crystal, symmetry, theory, result
intermetallic Sr₂MgIr₄Ga₃, "P4̄m2, no. 115", r2SCAN meta-GGA, orbital-resolved DOS at EF for Sr 4d (eV⁻¹ per Sr atom) 0.16; orbital-resolved DOS at EF for Ir 5d (eV⁻¹ per Ir atom) 0.31; orbital-resolved DOS at EF for Ga 4s (eV⁻¹ per Ga atom) 0.048; orbital-resolved DOS at EF for Ga 4p (eV⁻¹ per Ga atom) 0.28
MnCoAs₂ (manganese cobalt arsenide), "Pmc2₁, no. 26", r2SCAN meta-GGA, volume scaling exponent of the magnetic moment 1.53; bulk modulus B 86.8 GPa